Calculated properties

- NH2-terminated α-cristobalite SiO2(101) (4.9 NH2/nm²), band of the wag of NH2 bonded to Hf and Si (mixed with the rock of NH2 bonded to Si; Si-N stretch of NH2 bonded to Si; the lower in wavenumber of 2 such; one mode per cell) at the reacting site after the step N-H* + HfCl4 → N-HfCl3* + HCl, 1.6 nm² cell: r2SCAN+rVV10 (remark: not checked against measurements; one of several forms of this termination; the product may have lower forms) per-cell infrared absorption intensity for light polarized normal to the surface 6.8 km/mol